First-principles data

When a neutral Cr-on-Cd antisite in CdCrF6 (R-3) (32-atom cell, from the pure elements) is calculated with DFT (r2SCAN), the formation energy is -3.0 eV.

We ran HISS on YInSe2 (#160) and found that its mean electron effective mass is 0.48 electron masses.